DFT results

Calculations on KNa2LaI6 (R3, rhombohedral) (+1.5% biaxial strain parallel to (0001)) with r2SCAN (remark: without LO-TO splitting) yield a highest optical phonon frequency at Γ of 145 cm^-1. With r2SCAN, we obtain for NiAs-type ScTe a formation energy from the elements of -1.4 eV atom⁻¹. Calculations on K2TaNbO6 (Imm2) with HSE06 (remark: doubtful: it includes the strain energy of another functional's geometry) yield an energy relative to the composition-weighted average of KNbO3 and KTaO3 in their Amm2 forms of 3.473 meV/atom. With r²SCAN-L, we obtain for Pd2AgGa (I4/mmm, tetragonal) a mean atomic volume of 15 A^3/atom. With WC, we obtain for NbAuB (P-62m, hexagonal) (lattice fixed to that of NbNiB) a density of states within about 0.2 eV of the Fermi energy of 0.477 states/eV per atom. Calculations on In4P2AsSb (I-4) with PBEsol yield a bulk modulus of 57 GPa. Calculations on TiRuPt (P63/mmc) with optB88-vdW (remark: doubtful: it includes the strain energy of another functional's geometry) yield a formation energy from the elements of -0.7 eV atom⁻¹. Calculations on La2SH4 (R-3m, rhombohedral) with PET-OMat-S+D3(BJ) (machine-learned potential) yield a bulk modulus of 75 GPa.